First-principles data

Rb₂CdSiTe₄ in I-42m was studied in r2SCAN+rVV10, where its Rb 4p PDOS per atom integrated over occupied states equals 6.0, its VBM-referenced center of mass of the occupied Rb 4p partial DOS equals -10.92 eV, its Cd 4d PDOS per atom integrated over occupied states equals 10, its VBM-referenced center of mass of the occupied Cd 4d partial DOS equals -7.99 eV, its Si 3p PDOS per atom integrated over occupied states equals 2.5 and its Te 5s PDOS per atom integrated over occupied states equals 1.8. Within DFT (r2SCAN), HfNbB₄ in P6/mmm is found to have a Hf 5d PDOS per atom integrated over occupied states of 3.0, an EF-referenced center of mass of the occupied Hf 5d partial DOS of -4.71 eV, a Nb 4d PDOS per atom integrated over occupied states of 4.1, an EF-referenced center of mass of the occupied Nb 4d partial DOS of -4.49 eV, a B 2p PDOS per atom integrated over occupied states of 2.5 and an EF-referenced center of mass of the occupied B 2p partial DOS of -5.92 eV. Within DFT (r2SCAN), Sr₃Pd₂Ge₄ in C2/m is found to have a Pd 4d PDOS per atom integrated over occupied states of 9.4, an EF-referenced center of mass of the occupied Pd 4d partial DOS of -3.26 eV, a Ge 4s PDOS per atom integrated over occupied states of 1.5, an EF-referenced center of mass of the occupied Ge 4s partial DOS of -8.53 eV, a Ge 4p PDOS per atom integrated over occupied states of 3.3 and an EF-referenced center of mass of the occupied Ge 4p partial DOS of -2.49 eV. La₃Pd₁₃B₂ in P6/mmm was studied in DFT (r2SCAN), where its B 2p PDOS per atom integrated over occupied states equals 2.3 and its EF-referenced center of mass of the occupied B 2p partial DOS equals -4.59 eV. Within DFT (r2SCAN), MgPd₆Au₅ in Cmmm is found to have a Pd 4d PDOS per atom integrated over occupied states of 9.5, an EF-referenced center of mass of the occupied Pd 4d partial DOS of -2.13 eV, an Au 5d PDOS per atom integrated over occupied states of 9.7 and an EF-referenced center of mass of the occupied Au 5d partial DOS of -3.81 eV. BaPd₆Sn₄ in P-6m2 was studied in DFT (r2SCAN), where its Ba 5p PDOS per atom integrated over occupied states equals 5.9, its EF-referenced center of mass of the occupied Ba 5p partial DOS equals -13.50 eV, its Pd 4d PDOS per atom integrated over occupied states equals 9.4, its EF-referenced center of mass of the occupied Pd 4d partial DOS equals -3.14 eV, its Sn 5s PDOS per atom integrated over occupied states equals 1.5 and its EF-referenced center of mass of the occupied Sn 5s partial DOS equals -7.68 eV. Within r2SCAN+U, Ba2ErCu3O6 in P4/mmm is found to have an O 2p PDOS per atom integrated over occupied states of 5.2 and a VBM-referenced center of mass of the occupied O 2p partial DOS of -2.71 eV. Within DFT (r2SCAN), fluorite-type CoSi₂ in Fm-3m is found to have a Co 3d PDOS per atom integrated over occupied states of 8.1, an EF-referenced center of mass of the occupied Co 3d partial DOS of -2.24 eV, a Si 3p PDOS per atom integrated over occupied states of 2.8 and an EF-referenced center of mass of the occupied Si 3p partial DOS of -4.58 eV. Within r2SCAN+rVV10, C₁₄H₁₇NO in P-1 is found to have a N 2p PDOS per atom integrated over occupied states of 3.2 and a VBM-referenced center of mass of the occupied N 2p partial DOS of -4.40 eV. LaPtAs in P6₃/mmc was studied in DFT (r2SCAN), where its La 5d PDOS per atom integrated over occupied states equals 2.0, its EF-referenced center of mass of the occupied La 5d partial DOS equals -3.29 eV, its La 4f PDOS per atom integrated over occupied states equals 0.2, its EF-referenced center of mass of the occupied La 4f partial DOS equals -2.28 eV, its Pt 5d PDOS per atom integrated over occupied states equals 9.0 and its EF-referenced center of mass of the occupied Pt 5d partial DOS equals -3.67 eV. Within r2SCAN+U, Fe₂(TeO₃)₃ in Pnma is found to have an O 2p PDOS per atom integrated over occupied states of 5.1 and a VBM-referenced center of mass of the occupied O 2p partial DOS of -2.79 eV. Within r2SCAN+rVV10, Cs2Pb2USe6 in C2/m is found to have a U 5f PDOS per atom integrated over occupied states of 2.8, a VBM-referenced center of mass of the occupied U 5f partial DOS of -0.96 eV, a Se 4p PDOS per atom integrated over occupied states of 4.5 and a VBM-referenced center of mass of the occupied Se 4p partial DOS of -1.61 eV.